Calculated properties

According to PET-OMAD-S (machine-learned potential), BiSc (P2_13, no. 198) has a ΔEf of -0.65 eV/atom.